Computed values

With HSE06 hybrid DFT, we obtain for the Ta2Ti3C5 (0 0 1) surface (space group Immm, no. 71) (slab thickness = 7.7 Å) an average DOS within approximately ±0.2 eV of the Fermi level of 0.266 states/eV per atom. With PET-OMat-S (machine-learned potential), we obtain for gold incorporated on the palladium sublattice in Ca2PdNi3As4 (space group P-4m2, no. 115) (site fraction 1/4) an energy of substitution of 0.80 eV.